Calculated properties

With DFT-r2SCAN, we obtain for Sc2IrSi2 (C2/m) a DOS at EF with SOC of 0.53 per eV per atom and an atomisation energy per atom including spin-orbit effects of 5.79 eV atom⁻¹. Calculations on Sc2Ru3Cu (R-3m) with DFT-r2SCAN yield a volume per atom of 16 Å^3/atom.